First-principles data

At the HSE06 level, K3Si3B2O10Cl [#18] shows a computed band gap of 6.88 eV. At the G₀W₀@r2SCAN (with r2SCAN's spin-orbit coupling added) level, NaCl-type cesium fluoride shows a computed direct bandgap Eg,dir (G0W0 with SOC) of 9.36 eV and a computed offset of the smallest direct gap above the band gap in G0W0 with SOC of 0.23 eV. According to r2SCAN, Zr2Be2SiB [Cmmm] (no spin) has a ΔEf of -0.67 eV per atom. At the HSE06 level, α-zinc sulphate shows a computed minimum direct band gap of 6.32 eV. According to r2SCAN, LiPtCu6 [#123] has a ρ(300 K) of 4.0 uOhm cm. According to r2SCAN+U, Tl2NiMnO6 [R3] has a magnetic moment of 0.50 μB/atom. At the r2SCAN level, CsScS3 [#14] shows a ΔEf of -1.56 eV per atom. At the r2SCAN level, Ti28Al16N17 [#156] shows an ωp,mid/ωp,min of 12.5.